First-principles data

transition-state theory with Eckart tunneling on ωB97M-V//ωB97X-D3(BJ) (ωB97X-V for some structures) gives the gas-phase ligand exchange Co(CH2CHCH2)(CO)3 + BCl3 → CoCl(CO)3 + BCl2CH2CHCH2 (remark: not checked against measurements; part of the path wasn't followed, so the barrier may be higher; needs a change of spin, so may be far slower) a log10 of the reaction probability per collision (100 °C, singlet path, high-pressure limit) of -15.3, a log10 of the reaction probability per collision (200 °C, singlet path, high-pressure limit) of -13.3, a log10 of the reaction probability per collision (300 °C, singlet path, high-pressure limit) of -12.0 and a log10 of the reaction probability per collision (400 °C, singlet path, high-pressure limit) of -11.1. transition-state theory with Eckart tunneling on ωB97M-V//ωB97X-D3(BJ) predicts that the homogeneous gas-phase protolytic reaction between Rh(NH2)2F4 and NH3 producing Rh(NH2)3F3 and HF (remark: this method missed its lab check on rates; needs a change of spin, so may be far slower) has a log10 of the reaction probability per collision (100 °C, quartet path, high-pressure limit) of -6.9, a log10 of the reaction probability per collision (200 °C, quartet path, high-pressure limit) of -6.2, a log10 of the reaction probability per collision (300 °C, quartet path, high-pressure limit) of -5.7 and a log10 of the reaction probability per collision (400 °C, quartet path, high-pressure limit) of -5.3.